Computed values

## Ba3Au9Sn2 [C2/m, No. 12], neutral tin-site vacancy, 28 atoms per supercell
r²SCAN+SOC results
density of electronic states g(E) within roughly 0.4 eV on either side of the Fermi level: 0.363 states/eV per atom